Calculated properties

At the r²SCAN level, UFe₂Ge₂ (I4/mmm) shows an electronic density of states at the Fermi level N(EF) of 0.59 per eV per atom.

According to r²SCAN, ZrAu₄Ga₂ (R-3m) has a K0 of 120 GPa.

At the r²SCAN level, YCuSi (P63/mmc) shows a bare Drude plasma energy of 2.87 eV, a lowest of the three principal unscreened plasma energies of 2.14 eV, a position of the lowest plasmon resonance of 14.92 eV, a −ε1/ε2 at 633 nm of 0.62, an αs (opaque sample) of 46 % and a VLT (10 nm film) of 47 %.

At the r2SCAN+U+rVV10 level, Tl₃VCl₇ (Cm) shows a vanadium site moment of 1.08 μ_B.

At the r²SCAN level, RaZnPH (P3m1) shows an average Ra Bader charge of 1.41 e, an average Zn Bader charge of 0.53 e, an average P Bader charge of -1.34 e and an average H Bader charge of -0.60 e.

According to r²SCAN, Ti₃RhIr₂Ga₃ (P-62m) has an average QTAIM atomic volume of Ti of 9.7 Å³, an average QTAIM atomic volume of Rh of 18.8 Å³, an average QTAIM atomic volume of Ir of 22.2 Å³ and an average QTAIM atomic volume of Ga of 13.9 Å³.

At the r²SCAN level, NaAgZn2F6 (C2/c) shows a Vzz at the Zn nucleus of -4.97 ×10²¹ V/m², a η of the EFG at Zn of 0.97, a Zn quadrupolar coupling constant CQ (absolute value) of 14.7 MHz and a Zn NQR frequency ν_NQR (highest line) of 3.90 MHz.

At the r²SCAN level, Ti2Pt3Cu2 (C2/m) shows an interband part of Im ε(ω) at a photon energy of 3 eV of 23 and an interband part of Im ε(ω) at a photon energy of 5 eV of 9.1.

According to r2SCAN+U, Sr2La3Co4FeO15 (R3m) has a net magnetization of 0.4 μB per atom.

At the r²SCAN level, Zr₆RuPt (I4/mmm) shows a formation energy per atom of -0.4 eV atom⁻¹.

According to r²SCAN, RbKNaF₄ (Cmc2₁) has a dNN(F–F) of 1.99 Å, a NN Na–F separation of 2.21 Å, a NN K–F separation of 2.59 Å and a NN Rb–F separation of 2.70 Å.

At the r2SCAN+U level, AcNpTiO₆ (P312) shows an average QTAIM atomic volume of Ac of 23.0 Å³, an average QTAIM atomic volume of Np of 15.2 Å³, an average QTAIM atomic volume of Ti of 6.9 Å³ and an average QTAIM atomic volume of O of 15.4 Å³.

At the r²SCAN level, Y₃Au₂Ga (P4/mmm) shows a N(EF) with SOC of 0.53 per eV per atom.

At the HSE06 level, Pr₂Fe₂O₃Se₂ (I4/mmm) (remark: 4f levels left out) shows a calculated direct gap Eg^dir of 3.01 eV.

At the r²SCAN level, LuCo₆Ge₆ (P6/mmm) shows a Fermi-level DOS projected onto Lu 5d orbitals (per eV per Lu atom) of 0.17, a Fermi-level DOS projected onto Lu 4f orbitals (per eV per Lu atom) of 0.001, a Fermi-level DOS projected onto Co 3d orbitals (per eV per Co atom) of 0.37, a Fermi-level DOS projected onto Ge 4s orbitals (per eV per Ge atom) of 0.009 and a Fermi-level DOS projected onto Ge 4p orbitals (per eV per Ge atom) of 0.097.

At the HSE06 level, GaRhCl₆ (C2) shows a calculated band gap of 3.5 eV.